r2SCAN+U run on RbMnNpO6 (P312) finished: size of the Mn NMR quadrupolar coupling C_Q = 2.73 MHz, maximum manganese nuclear quadrupole resonance (NQR) frequency = 0.820 MHz, V_zz(O) = 5.41 ×10²¹ V/m², (V_xx − V_yy)/V_zz at the O site = 0.84, size of the O NMR quadrupolar coupling C_Q = 3.35 MHz, maximum oxygen nuclear quadrupole resonance (NQR) frequency = 0.910 MHz
DFT (r2SCAN) run on Y10Ge3Sb3 (P-62m) finished: size of the Sb NMR quadrupolar coupling C_Q = 120 MHz, maximum antimony nuclear quadrupole resonance (NQR) frequency = 35.5 MHz
r2SCAN+rVV10 run on EuICl (Pnma) finished: size of the I NMR quadrupolar coupling C_Q = 140 MHz, maximum iodine nuclear quadrupole resonance (NQR) frequency = 41.9 MHz, V_zz(Cl) = 1.69 ×10²¹ V/m², (V_xx − V_yy)/V_zz at the Cl site = 0.36, size of the Cl NMR quadrupolar coupling C_Q = 3.35 MHz, maximum chlorine nuclear quadrupole resonance (NQR) frequency = 1.71 MHz
DFT (r2SCAN) run on BiNiSe (P213) finished: size of the Ni NMR quadrupolar coupling C_Q = 0.892 MHz, maximum nickel nuclear quadrupole resonance (NQR) frequency = 0.446 MHz, V_zz(Se) = 2.45 ×10²¹ V/m², (V_xx − V_yy)/V_zz at the Se site = 0.00
r2SCAN+rVV10 run on Pb2O(OH)I (C2/m) finished: size of the I NMR quadrupolar coupling C_Q = 338 MHz, maximum iodine nuclear quadrupole resonance (NQR) frequency = 91.0 MHz
r2SCAN+rVV10 run on Na2Li2SrBi2 (R-3m) finished: size of the Li NMR quadrupolar coupling C_Q = 0.198 MHz, maximum lithium nuclear quadrupole resonance (NQR) frequency = 0.099 MHz, V_zz(Sr) = -0.28 ×10²¹ V/m², (V_xx − V_yy)/V_zz at the Sr site = 0.00, size of the Sr NMR quadrupolar coupling C_Q = 2.05 MHz, maximum strontium nuclear quadrupole resonance (NQR) frequency = 0.342 MHz
DFT (r2SCAN) run on Au6InGa2 (C2/c) finished: size of the Ga NMR quadrupolar coupling C_Q = 28.0 MHz, maximum gallium nuclear quadrupole resonance (NQR) frequency = 15.0 MHz
DFT (r2SCAN) run on Sr2Ni3GaGe4 (P-4m2) finished: size of the Ga NMR quadrupolar coupling C_Q = 13.6 MHz, maximum gallium nuclear quadrupole resonance (NQR) frequency = 6.78 MHz